Calculated properties

Q: What does r²SCAN+D3(BJ)-ATM+SOC give for sulfur-site bromine (site 1 of 2) in 4H-zinc monosulfide [P63mc, no. 186] (substituted fraction x = 1/16) (remark: doubtful: this method may have relaxed the cell to another structure than the given one)?
A: The theoretical largest eigenvalue gap in the neighborhood of the Fermi level is 2.019 eV.
In experiments on undoped ZnS (4H, P63mc), the band gap is 3.85 eV.

Task: estimate the DFT-r2SCAN result for monoclinic TaCsAsPO8 [Cm, no. 8].
Answer: E_form -2.4 eV per atom